crystal	case	method	remark	result
OH/H-terminated Si(100)-(2×1) (one of each per dimer, all OH on the same side of the dimer row)	surface Si atom (bonded to O and 2 Si, and to S of the adsorbate; 1.4 Å below the adsorbate-free surface's top heavy atom) beside adsorbed atomic S, coverage 0.85 × 10¹⁴ cm⁻²	r²SCAN ΔSCF on r²SCAN+rVV10 geometries	its lab check passed, but had no case like this; a bond of the surface opens	EB(Si 2p3/2) (adsorbate-free surface E_vac = 0, calibrated to one experimental line) 105.06 eV; Si 2p3/2 relative binding energy (substrate line set to zero) 1.49 eV; Si 2p3/2 CLS in the initial-state approximation, relative to the substrate peak 0.93 eV; core-hole screening contribution to the Si 2p3/2 BE shift relative to the substrate signal 0.56 eV
dried amorphous SiO2 surface with strained, exposed Si and a free OH density of 1.4 nm⁻²	surface Si atom (bonded to 3 O, and to O of the adsorbate; 1.6 Å below the adsorbate-free surface's top heavy atom) beside reacted Hf(OMe)4 (split into C3H9HfO3 (on O and Si) and CH3O (on Si)), coverage 0.69 × 10¹⁴ cm⁻²	PBEsol ΔSCF on r²SCAN+rVV10 geometries	its lab check passed, but had no case like this; one small patch, and a learned potential made the glass; the surface is metastable, as it has a lower form; other products may be lower	EB(Si 2p3/2) (adsorbate-free surface E_vac = 0, calibrated to one experimental line) 109.38 eV; Si 2p3/2 relative binding energy (substrate line set to zero) 0.81 eV
bare NiSi(010), in the setting Pnma, whose b is the shortest axis	surface Si atom (bonded to 4 Ni, and to O of the adsorbate; 0.1 Å above the adsorbate-free surface's top heavy atom; one of 2 alike) beside reacted O2 (split into 2 × O (on Si)), coverage 0.89 per nm²	PBEsol ΔSCF on r²SCAN+rVV10 geometries	its lab check passed, but had no case like this; the thin slab distorts; the surface is metastable, as it has a lower form; other products may be lower	Si 2p3/2 binding energy (referenced to the Fermi level, calibrated to one measured line) 99.95 eV; Si 2p3/2 relative binding energy (substrate line set to zero) 0.19 eV